Simulation summary

We ran HSE06-D3(BJ)//r²SCAN+rVV10 with a CCSD(T) cluster correction on the etch step (*Ge)2(*GeH)GeH + HBr(g) → (*Ge)2(*GeH)GeBr + H2(g) (HBr replacing H) on H/Ge(100)-(2×1) with H-Ge-Ge-H dimers (1.28 nm² supercell) (remark: not checked against measurements) and found that its adsorption energy before reaction (negative if bound) is -0.23 eV, its reaction energy (from the separated reactants to the separated products) is -0.83 eV, its reaction energy (from the separated reactants to the adsorbed products, before desorption) is -0.90 eV and its desorption energy of the gaseous product is 0.07 eV. We ran HSE06-D3(BJ)//r²SCAN+rVV10 on the reaction O-H* + SiMe3(NMe2) → O-SiMe3* + HNMe2 (first ligand exchange) on hydroxylated monoclinic HfO₂(-111) surface with terminal and bridging OH densities of 2.3 and 2.3 nm⁻², respectively (surface cell area 1.31 nm²) (remark: not checked against measurements) and found that its adsorption energy before reaction (negative if bound) is -1.32 eV. When the reaction SiH3CH3(g) → SiH2CH3* + H* (dissociative adsorption) at the two atoms of one dimer (bare Si and bare Si) on clean Si(001)-(2×1) under −3.0% biaxial strain (surface cell area 2.22 nm²) is calculated with RPBE//r²SCAN+rVV10 (remark: not checked against measurements), the adsorption energy before reaction (negative if bound) is -0.03 eV and the reaction energy (from the separated reactants to the product) is -1.56 eV. We ran HSE06-D3(BJ)//r²SCAN+rVV10 with a ωB97M-V cluster correction on the etch step (*O)2SiF2 + FNO(g) → (*O)SiF3 + *ONO (FNO breaking the Si-O back bond; once the site has reacted with 1 HF) on hydroxylated α-cristobalite SiO₂(101) (4.9 OH/nm², single silanols) (1.63 nm² supercell) (remark: not checked against measurements) and found that its adsorption energy before reaction (negative if bound) is -0.42 eV and its reaction energy (from the separated reactants to the product) is -0.05 eV. We ran RPBE//r²SCAN+rVV10 on the etch step (*Ge)2(*SiH)GeF + HF(g) → (*Ge)(*SiH)GeF2 + *GeH (HF breaking the Ge-Ge back bond) on Si₀.₅Ge₀.₅(100)-(2×1) with one H per dimer atom (surface unit cell of 1.22 nm²) (remark: not checked against measurements; one random arrangement of the alloy) and found that its adsorption energy before reaction (negative if bound) is -0.20 eV and its reaction energy (from the separated reactants to the product) is 0.35 eV. When the reaction N-HfCl3* + NH3 → N-HfCl2(NH2)* + HCl (co-reactant's ligand exchange; following N-H* + HfCl4 → N-HfCl3* + HCl; the grafted Hf is bonded to one N and three NH2 of the surface) on β-phase Si₃N₄(0001) with surface group densities of 6.0 nm⁻² (NH₂) and 6.0 nm⁻² (NH) (surface cell area 1.50 nm²) is calculated with r²SCAN+rVV10 (remark: not checked against measurements), the adsorption energy before reaction (negative if bound) is -0.52 eV, the reaction energy (from the separated reactants to the separated products) is 1.21 eV, the reaction energy (from the separated reactants to the adsorbed products, before desorption) is 0.66 eV and the desorption energy of the gaseous product is 0.55 eV. When the reaction O-H* + InMe3 → O-InMe2* + CH4 (first ligand exchange) on hydroxylated MgO(111), with 13.1 bridging OH per nm² (0.91 nm² cell) is calculated with RPBE//r²SCAN+rVV10 (remark: not checked against measurements), the adsorption energy before reaction (negative if bound) is 0.07 eV, the reaction energy (from the separated reactants to the separated products) is -0.59 eV, the reaction energy (from the separated reactants to the adsorbed products, before desorption) is -0.42 eV and the desorption energy of the gaseous product is -0.17 eV. When the etch step (*C)3SiH + H(g) → (*C)2SiH2 + *C• (H• breaking the Si-C back bond, from the Si side) on 4H-SiC(0001) surface with each topmost Si atom terminated by one H atom (0.98 nm² supercell) is calculated with HSE06-D3(BJ)//r²SCAN+rVV10 with a ωB97M-V cluster correction (remark: not checked against measurements; on the hexagonally stacked one of this polytype's two terraces), the adsorption energy before reaction (negative if bound) is 0.05 eV and the reaction energy (from the separated reactants to the product) is 0.58 eV. We ran HSE06-D3(BJ)//r²SCAN+rVV10 on the reaction Mg(C5H5)2(g) + H* → MgC5H5* + C5H6(g) (exchange with a surface group; the molecule's C atom bonds to the surface group's H atom, and the rest of the molecule stays on the surface) at a surface N adatom on H-covered GaN(0001)-2×2 with N adatoms (1.05 nm² cell) (remark: not checked against measurements) and found that its adsorption energy before reaction (negative if bound) is -1.26 eV, its reaction energy (from the separated reactants to the separated products) is 0.56 eV, its reaction energy (from the separated reactants to the adsorbed products, before desorption) is -0.08 eV and its desorption energy of the gaseous product is 0.63 eV. When the etch step *Ir + *OH + HBr(g) → *Ir-Br + H2O(g) (HBr turning OH into H2O; once the site has reacted with 1 HBr) on Ir(111), with a quarter layer of O in fcc hollows (2×2) (surface unit cell of 1.02 nm²) is calculated with rev-vdW-DF2//r²SCAN+rVV10 (remark: not checked against measurements; the reference surface relaxed to a lower form), the adsorption energy before reaction (negative if bound) is -0.69 eV, the reaction energy (from the separated reactants to the separated products) is -1.47 eV, the reaction energy (from the separated reactants to the adsorbed products, before desorption) is -1.98 eV and the desorption energy of the gaseous product is 0.51 eV.